{"formula": "rock-salt VC", "sg": "Fm-3m", "case": "Ti substituting for V, 1 in 16", "xc": "SCAN", "electronic density of states near the Fermi level (within about 0.4 eV) [states/eV per atom]": 0.531}
{"formula": "TiPt2TeSSe4", "case": "sheet", "xc": "PET-OMat-S (machine-learned potential)", "E_mix (reference: TiPt2S2Se4 and TiPt2Te2Se4 sheets of the same type) [meV/atom]": 42.22}
{"formula": "cubic silicon nitride", "case": "Al(Si) (6-fold site), on 1 of 12 sublattice sites", "xc": "PBE+D3", "remark": "doubtful: it includes the strain energy of another functional's geometry", "substitution energy E_sub [eV]": 1.3}
{"formula": "monoclinic In4TeSeS2", "sg": "Pm, monoclinic", "case": "free-standing 2D crystal, 2 ML", "xc": "r2SCAN+D3(BJ)", "me* [mₑ]": 0.21}
{"formula": "trigonal CdPbSeTe", "sg": "P3m1, trigonal", "case": "(11-20) surface plane, film thickness 11.6 Å", "xc": "GGA-PBE", "ionization energy [eV]": 4.7}
{"formula": "β-Li3PO4", "sg": "Pmn21", "case": "Mn substituting for Li (site 1 of 2), 16.7% Mn", "xc": "LDA+U", "remark": "doubtful: the cells may differ in a second way, such as a distortion that only some of them made, so their differences needn't come from the stated change", "max. atomic spin moment ms [μB]": 4.069}
{"formula": "rhombohedral indium", "sg": "R-3m, rhombohedral", "case": "(10-11) surface plane, film thickness 11.5 Å", "xc": "PW91", "remark": "doubtful", "electronic density of states near the Fermi level (within about 0.2 eV) [states/eV per atom]": 0.624}
{"formula": "trigonal ScCuS2", "sg": "P3m1, trigonal", "case": "neutral V(Cu), 36-atom supercell", "xc": "GGA-PBE", "average outward displacement of the defect's nearest neighbors [angstrom]": 0.016, "max. displacement of host atoms [angstrom]": 0.053}
{"formula": "rock-salt lanthanum monosulfide", "sg": "Fm-3m, cubic", "xc": "rSCAN", "electronic density of states near the Fermi level (within about 0.2 eV) [states/eV per atom]": 0.517, "average vF [10⁵ m/s]": 7.656}
{"formula": "In2Sb4Se6Te3", "case": "free-standing 2D crystal", "xc": "GGA-PBE", "ionization energy [eV]": 5.2}
{"formula": "monoclinic Bi4S3Te3", "sg": "Cm, monoclinic", "xc": "PBE+D3(BJ)", "unit-cell parameter a [angstrom]": 7.250, "b-axis length [angstrom]": 4.186, "cell length c [angstrom]": 19.29}
{"formula": "trigonal HfZr2N3", "sg": "P-3m1, trigonal", "case": "Nb(Zr) (site 1 of 2), 25% Nb-doped", "xc": "GGA-PBE", "electronic density of states near the Fermi level (within about 0.4 eV) [states/eV per atom]": 0.294}
{"formula": "orthorhombic MgSn2ZnO4", "sg": "Cmmm, orthorhombic", "xc": "GGA-PBEsol", "formation enthalpy [eV atom⁻¹]": -1.2}
{"formula": "tetragonal tungsten(VI) oxide", "sg": "P4/ncc, tetragonal", "case": "neutral V(O) (next to 2 W), W-rich limit, 32-atom supercell", "xc": "r2SCAN+rVV10", "remark": "doubtful: the cell, or its vacuum, may be too small for this result", "defect formation energy [eV]": 1.8}
{"formula": "orthorhombic calcium diantimonide", "sg": "Cmcm, orthorhombic", "case": "(100) surface plane, film thickness 4.6 Å", "xc": "GGA-PBE", "electron affinity (EA) [eV]": 3.8}
{"formula": "trigonal PdAuSn2", "sg": "P-3m1, trigonal", "case": "(11-20) surface plane, film thickness 8.3 Å", "xc": "GGA-PBE", "remark": "doubtful: it includes the strain energy of another functional's geometry", "γ_surf [J/m^2]": 0.8}